First-principles data

formula  space group  case  method  result  expt.
HgSSe2Zn2  No. 119  -  PET-OMat-S (machine-learned potential)  GH 23.80 GPa; Young's modulus (Voigt–Reuss–Hill average) 62.26 GPa; second-order elastic constant C11 89.25 GPa; second-order elastic constant C12 26.36 GPa; second-order elastic constant C13 45.05 GPa; second-order elastic constant C33 75.22 GPa  -
In3PSb2  Imm2  -  DFT (PBEsol)  GH 23.59 GPa; Young's modulus (Voigt–Reuss–Hill average) 60.98 GPa; Poisson's ratio (Hill) 0.292; HV (empirical estimate) 3.563 GPa; longitudinal wave velocity of the polycrystalline aggregate 3.830 km/s; polycrystalline transverse sound velocity 2.075 km/s  -
K2PdBr4  P4/mmm  -  DFT (PBEsol)  GH 7.02 GPa; Young's modulus (Voigt–Reuss–Hill average) 17.68 GPa; second-order elastic constant C11 27.36 GPa; second-order elastic constant C12 4.88 GPa; second-order elastic constant C13 6.56 GPa  -
zinc-blende CdS  F-43m  -  PET-OMAD-S (machine-learned potential)  GH 16.51 GPa; Young's modulus (Voigt–Reuss–Hill average) 45.37 GPa; second-order elastic constant C11 72.12 GPa; second-order elastic constant C12 53.98 GPa; second-order elastic constant C44 24.63 GPa; Poisson's ratio (Hill) 0.374  CdS (P63mc): Poisson's ratio = 0.38; CdS (hexagonal, P63mc): shear modulus = 15 GPa (polycrystal, 293 K), Young's modulus = 42 GPa (polycrystal, 293 K)
CsI2Rb  No. 123  -  DFT (PBEsol)  GH 4.75 GPa; Young's modulus (Voigt–Reuss–Hill average) 12.37 GPa; maximum zone-centre phonon frequency ω_max of the modelled cell 75.26 cm⁻¹; ΔE_mix vs. Fm-3m RbI and Fm-3m CsI 8.029 meV/atom; Poisson's ratio (Hill) 0.302; longitudinal wave velocity of the polycrystalline aggregate 2.121 km/s  -
rock-salt RbCl  Fm-3m  -  DFT-LDA  GH 9.77 GPa; Young's modulus (Voigt–Reuss–Hill average) 25.53 GPa; second-order elastic constant C11 53.90 GPa; second-order elastic constant C12 5.95 GPa; second-order elastic constant C44 4.81 GPa; Poisson's ratio (Hill) 0.306  shear modulus = 7.5 GPa (cubic, 293 K, polycrystalline average calculated from single-crystal elastic data), Young's modulus = 19 GPa (polycrystal, 298 K), C11 = 36.3 GPa (295 K), C12 = 6.2 GPa (single crystal, 300 K), C44 = 4.7 GPa (cubic, 298 K), Poisson's ratio = 0.29 (cubic, 293 K, polycrystalline average calculated from single-crystal elastic data)
orthorhombic silicon disulfide  -  -1.2% isotropic strain within the (100) plane  PBE+D3(BJ)  GH 8.14 GPa; Young's modulus (Voigt–Reuss–Hill average) 21.26 GPa; elastic strain energy 1.846 meV/atom; avg. in-plane stress (+ = tension) -0.912 GPa; Poisson's ratio (Hill) 0.306  -
L12 Cu3Pd  Pm-3m  -  PET-OMAD-S (machine-learned potential)  GH 55.69 GPa; Young's modulus (Voigt–Reuss–Hill average) 150.2 GPa; maximum zone-centre phonon frequency ω_max of the modelled cell 244.4 cm⁻¹; alloy formation energy referenced to the Fm-3m phases of palladium and copper -96.28 meV/atom; Poisson's ratio (Hill) 0.348; longitudinal wave velocity of the polycrystalline aggregate 4.866 km/s  -